## CoRhO₄ in #10
HSE06+D3(BJ) results
remark: doubtful: the cell and its end members may not have kept one structure
mixing energy relative to CoO₂ and RhO₂ in the R3̄m structure: -8.805 meV per atom